At the PBE+D3(BJ) level, Ti2S3Se in P3m1 (-2.4% biaxial strain in the (0001) plane, other dimensions held) shows a density of states within about 0.2 eV of the Fermi level of 0.291 states/eV per atom, an energy relative to the unstrained cell of 12.20 meV/atom and a mean in-plane stress, positive in tension of -4.175 GPa.